Calculated properties

reaction Ru(EtCp)(dmpd)(g) + 14 (CH3)2NNH2(g) → Ru(s) + 14 CH3NCH2(g) + 14 HCN(g) + 24 H2(g), dmpd: 2,4-dimethylpentadienyl by r²SCAN+rVV10//rev-vdW-DF2 (remark: this method missed its lab check, putting depositions too far uphill) → reaction energy (electronic) 30.76 eV, reaction free energy ΔG(T = 200 °C, p_i = 1 bar for each gas) -1.91 eV, reaction free energy ΔG(T = 300 °C, p_i = 1 bar for each gas) -7.27 eV, reaction free energy ΔG(T = 400 °C, p_i = 1 bar for each gas) -12.70 eV